According to PBE0-D3(BJ)//ωB97X-D3(BJ), gaseous As(iPr)Cl2 (name: dichloro(isopropyl)arsine) (remark: not checked against measurements) has an adiabatic ionization energy of 8.88 eV, an adiabatic electron affinity of 1.43 eV and an anion vertical detachment energy of 3.30 eV.
At the r2SCAN level, H migration by the interstitial mechanism in Ti [P63/mmc] (remark: this method missed its lab check on activation energies) shows a migration barrier for diffusion in three dimensions (without zero-point energy) of 0.55 eV and a migration barrier for diffusion in three dimensions (with zero-point energy) of 0.57 eV.
At the DD-RSH-CAM level, the Al(C) defect in orthorhombic Si₂CN₄ [Aea2] (remark: this method missed its lab check on levels) shows a zero phonon line (electron capture at charge 0) of 4.31 eV, a relaxation energy (electron capture at charge 0) of 1.31 eV, a mean phonon energy (electron capture at charge 0) of 80 meV, a classical barrier to nonradiative capture (electron capture at charge 0) of 1.71 eV, an emission peak if radiative (electron capture at charge 0) of 3.00 eV and an emission width at 300 K (electron capture at charge 0) of 0.80 eV.
At the RPBE//rev-vdW-DF2 level, Al(CH₃CH(CH₂)CH₃)F on the Al/Rh-terminated RhAl(110) surface (remark: the same calculation in rev-vdW-DF2 missed its lab check) shows a formation energy (against Al(s), CH4(g), HF(g) and H2(g)) of 0.77 eV.
According to rev-vdW-DF2//r²SCAN+rVV10, the reaction NH2(g) + H* → NH3(g) (abstraction by a radical) at a surface Si atom at a step's edge on H-covered 4H-SiC(000-1) with bilayer steps (2.62 nm² cell) (remark: r2SCAN+rVV10 missed its lab check on barriers; no saddle was found) has an overall barrier (largest rise from any state to a later one, desorption included) of 0.24 eV.
At the r2SCAN level, interstitial oxygen diffusion in orthorhombic TiSi₂ [Cmcm] (at the energy maximum along the (010) in-plane migration path, 3 Si and 1 Ti around O) shows a vibrational energy ħω of O in the fixed host (lower of two modes across the path) of 54 meV and a vibrational energy ħω of O in the fixed host (higher of two modes across the path) of 80 meV.
At the r2SCAN level, an O atom (bonded to 2 Ga and 1 Zn; 2.93 Å from the defect) at an O vacancy holding one H (charge -1; as H on metal; the missing O was bonded to 2 Ga and 1 Zn; nearest metals Ga at 1.9 Å, Zn at 1.9 Å, Ga at 2.4 Å, Zn at 3.2 Å and Ga at 3.3 Å) in amorphous Ga-Zn oxide (Ga:Zn = 1:1) (remark: such values missed their lab check; a learned potential made the glass; metals trap two of the electrons, and in HSE06 such forms are almost never as stable as charge +1) shows a quadrupole coupling C_Q of ¹⁷O of 3.79 MHz and a field-gradient asymmetry η of 0.70.
According to r²SCAN on HSE06 geometries, the Pt(Si) defect in β-Si₃N₄ [P6₃/m] (spin-1/2 center with charge -3 and roughly C1 symmetry) has a net spin on all the N atoms of 0.36 electrons, a net spin on all the Pt atoms of 0.58 electrons and a net spin on all the Si atoms of 0.06 electrons.
At the r2SCAN level, helium interstitial at the I1 intrinsic stacking fault on the (0001) plane in hexagonal InN [P6₃mc] (defect charge of 0) (remark: not checked against measurements) shows a segregation energy (on the lowest site in the fault, negative if bound) of 0.387 eV and a segregation energy (on the lowest site near the fault, negative if bound) of -0.001 eV.
According to HSE06 on r²SCAN geometries, an O atom (bonded to 3 In at 2.03 to 2.09 Å) in low-density non-crystalline InGaZnO₄ (mass density 5.24 g/cm³) (undefected host, quenched structure no. 6) (remark: such values missed their lab check; a learned potential made the glass) has a quadrupole coupling C_Q of ¹⁷O of 6.03 MHz.
According to HSE06-D3(BJ)//r²SCAN+rVV10, the reaction SiH3Cl(g) → SiH2Cl* + H* (dissociative adsorption) at the two atoms of the upper terrace's last dimer (bare Si and bare Si) on clean Si(001)-2x1, rebonded SB-stepped (in-plane supercell area 4.73 nm²) (remark: not checked against measurements; the steps were kept buckled, though a level form with spins is lower in some methods) has an adsorption energy before reaction (negative if bound) of -0.52 eV and a reaction energy (from the separated reactants to the product) of -2.31 eV.
According to PBE0-D3(BJ)//ωB97X-D3(BJ), the gas-phase dissociative ionization e⁻ + 2-C5F8 → CF3CCCF2CF2 + F⁺ + 2 e⁻ (parent molecule: octafluoro-2-pentyne) has a thermochemical threshold energy at 0 K of 22.56 eV.
At the HSE06 level, the Cᵢ defect in tetragonal GeO₂ (most stable configuration on the diffusion path) (remark: not checked against measurements) shows a lowest principal value of the elastic dipole (positive if it expands the crystal) (charge +2, Fermi level at the valence band top) of 12.9 eV, a middle principal value of the elastic dipole (positive if it expands the crystal) (charge +2, Fermi level at the valence band top) of 13.2 eV and a highest principal value of the elastic dipole (positive if it expands the crystal) (charge +2, Fermi level at the valence band top) of 21.4 eV.
At the r²SCAN on HSE06 geometries level, a vacancy of Hf in HfSiO4 [I41/amd] (charge -1, spin 1/2, about C1 symmetry, nucleus: O with 1 Si at 1.63 Å and 2 Hf at 2.11 to 2.33 Å, 2.74 Å from the atom with the most spin) (remark: this charge is never the stable one) shows a quadrupole coupling eQVzz/h of ¹⁷O of 2.68 MHz and a net spin on the atom (in its Voronoi cell) of 0.041 electrons.
At the r²SCAN+rVV10 with PBEsol's Born charges and ε∞ level, Be-alloyed rock-salt MgO containing 3 Be in place of Mg per 16 formula units (minimum-energy arrangement among those tried, cell and ions relaxed to zero stress, Cm, pseudocubic directions a ≤ b ≤ c, single-domain state, fixed cell, 0 K) (remark: this method missed its lab check; r2SCAN+rVV10 misses the rise in permittivity seen in real (Be,Mg)O films) shows a lowest principal static permittivity of 8.78, a middle principal static permittivity of 9.08 and a highest principal static permittivity of 9.54.
At the scalar-relativistic r²SCAN level, an isolated system of one neutral krypton atom and one neutral lanthanum atom (pair energy minus the sum of the isolated-atom energies, lowest state found) (remark: not checked against measurements; r2SCAN's free La atom has a configuration that isn't the lowest in CCSD(T)) shows an interaction energy (3 Å apart) of 0.187 eV, an interaction energy (3.25 Å apart) of 0.058 eV and an interaction energy (3.5 Å apart) of 0.014 eV.
At the r²SCAN-D4//ωB97X-D3(BJ) level, the gas-phase dissociative electron attachment e⁻ + InMe3(NMe3) → InMe2(NMe3)⁻ + CH3 (remark: not checked against measurements) shows a thermochemical threshold energy at 0 K of 1.78 eV.
At the B2GP-PLYP-D3(BJ)//ωB97X-D3(BJ) level, the gas-phase ion-pair formation e⁻ + SiH3I → SiH2I⁺ + H⁻ + e⁻ (remark: not checked against measurements) shows a thermochemical threshold energy at 0 K of 10.78 eV.
According to scalar-relativistic ωB97M-V, an isolated system of one neutral fluorine atom and one neutral ruthenium atom (pair energy minus the sum of the isolated-atom energies, lowest state found) (remark: not checked against measurements) has an interaction energy (1.1 Å apart) of 27.19 eV, an interaction energy (1.2 Å apart) of 14.64 eV, an interaction energy (1.3 Å apart) of 6.547 eV, an interaction energy (1.4 Å apart) of 1.600 eV, an interaction energy (1.5 Å apart) of -1.297 eV and an interaction energy (1.6 Å apart) of -2.912 eV.
At the HSE06 on r²SCAN geometries level, an O atom (bonded to 3 In and 1 Ga; 3.17 Å from the defect) at interstitial H (charge +1; as a hydroxyl; nearest metals Ga at 2.4 Å, Ga at 2.7 Å, In at 2.8 Å, Ga at 3.1 Å and Ga at 3.4 Å) in amorphous In-Ga-Zn-O (In:Ga:Zn = 3:2:1) (remark: such values missed their lab check; a learned potential made the glass) shows a quadrupole coupling C_Q of ¹⁷O of 2.66 MHz.
According to transition-state theory with Eckart tunneling on PBE0-D3(BJ)//ωB97X-D3(BJ), the gas-phase oxidative addition Ru(chd)(CO)2 + CH4 → RuH(CH3)(chd)(CO)2 (chd: 1,3-cyclohexadiene) (remark: the same calculation in ωB97M-V missed its lab check on rates; may be far slower at low pressure) has a log10 of the rate constant in cm³ molecule⁻¹ s⁻¹ (100 °C, high-pressure limit) of -22.3, a log10 of the rate constant in cm³ molecule⁻¹ s⁻¹ (200 °C, high-pressure limit) of -20.4, a log10 of the rate constant in cm³ molecule⁻¹ s⁻¹ (300 °C, high-pressure limit) of -19.1 and a log10 of the rate constant in cm³ molecule⁻¹ s⁻¹ (400 °C, high-pressure limit) of -18.2.
According to CCSD(T)//PBE0-D3(BJ), the gas-phase reaction ZrCp(NMe2)3 + NH3 → ZrCp(NH2)(NMe2)2 + HNMe2 (remark: not checked against measurements) has a reaction enthalpy at 298 K of 5.0 kJ/mol.
According to r2SCAN, a near-interfacial silicon vacancy in a SiO₂/Si₀.₇₅Ge₀.₂₅ heterostructure ((001) orientation, Si₀.₇₅Ge₀.₂₅ strained in plane to match silicon) (8.9 angstroms inside the Si₀.₇₅Ge₀.₂₅ from interface 2, at a site with 1 Ge and 3 Si bonds) (remark: one site in one model; not converged with the cell's size; the same calculation in HSE06 missed its lab check) has an effective correlation energy U (charge +1) of 0.33 eV.
At the CCSD(T)//PBE0-D3(BJ) level, the gas-phase reaction In(NEt2)3 + HF → InF(NEt2)2 + HNEt2 (remark: not checked against measurements) shows a reaction enthalpy at 298 K of -57.9 kJ/mol.